Computed values

| Crystal | Space group | Theory | Result |
|---|---|---|---|
| RbCdSbBr6 | P312 | r2SCAN+rVV10 | heat of formation -1.1 eV atom⁻¹ |
| Ti3VGa2N2 | P3m1 | r2SCAN | first-neighbor distance r(V–N) 2.04 angstrom; first-neighbor distance r(Ti–N) 2.06 angstrom; first-neighbor distance r(V–Ga) 2.70 angstrom; first-neighbor distance r(Ti–Ga) 2.77 angstrom |